{"formula": "Rb₂LiYbF₆", "sg": "#225", "xc": "DFT (r2SCAN)", "nearest neighbours (Li–F) [Å]": 2.10, "nearest neighbours (Yb–F) [Å]": 2.14, "nearest neighbours (Rb–F) [Å]": 3.00}